Computed values

bare (001) surface of the monoclinic polymorph of HfO2, ordered monolayer of the carboxylic acid C7HF5O2 (R-COOH → RCOO* + H*, R = pentafluorophenyl, H* on a surface anion), grafting density 2.53 molecules/nm², 2 per simulation cell by optB88-vdW on rev-vdW-DF2 geometries (remark: not checked against measurements; the surface may rebuild to a lower form; includes a rearrangement of the surface) → reaction energy per molecule (from the uncoated surface and the gas, negative if favourable) -3.29 eV
Ir(111) surface with a 1/4 ML (2×2) oxygen overlayer in fcc hollow sites, surface Ir atom (bonded to O and 9 Ir, and to Br of the adsorbate; 1.1 Å below the adsorbate-free surface's top heavy atom; one of 3 alike) beside reacted SiBr4 (split into Br2Si (on Ir and O) and 2 × Br (on Ir)), surface coverage 0.98 nm⁻² by r²SCAN ΔSCF on r²SCAN+rVV10 geometries (remark: its lab check passed, but had no case like this; other products may be lower) → core-level Ir 4f7/2 binding energy (from the Fermi level, calibrated to one measured line) 60.68 eV, core-level Ir 4f7/2 binding-energy shift (relative to the substrate's own line) -0.13 eV, initial-state part of the Ir 4f7/2 shift (relative to the substrate's own line) -0.11 eV, final-state (screening) part of the Ir 4f7/2 shift (relative to the substrate's own line) -0.02 eV
N interstitial near the amorphous HfO2/amorphous In3GaZn2O8 interface, 0.6 Å into the amorphous In3GaZn2O8 from interface 2, bonded to 2 O at charge +3, bonded to 2 Hf + 1 In + 1 O at charge -1 by DFT-r2SCAN (remark: one site in one model; one charge is only metastable; the glass itself may hold the carrier; includes a wider rearrangement of the stack; the same calculation in HSE06 missed its lab check) → transition level above valence band of amorphous In3GaZn2O8 (0/-1) 1.67 eV
α-cristobalite SiO2(101) with 4.9 Q³ silanols/nm², Cl atom (in AlCl; bonded to Al) of the adsorbed product of the step O-H* + O-AlCl2* → (O)2AlCl* + HCl (earlier: AlCl3 monomer binds at O-H and loses Cl as HCl), surface coverage 0.61 nm⁻² by PBEsol ΔSCF on r²SCAN+rVV10 geometries (remark: not checked against measurements; the product may have lower forms) → core-level Cl 2p3/2 binding-energy shift (relative to Cl bonded to Al in gaseous AlCl3) -1.47 eV